compound  symmetry  case  functional  surface energy σ [J/m^2]
SnTe₃(110)  P4/mmm  12.6 Å thin film  r2SCAN  0.1